B2 AgF, biaxially strained by -2% in the (001) plane; DFT (PBEsol) (remark: without LO-TO splitting); top optical phonon: 177 cm-1; vs observed: unstrained AgF (Fm-3m): zone-centre TO phonon = 176 cm⁻¹ (low temperature)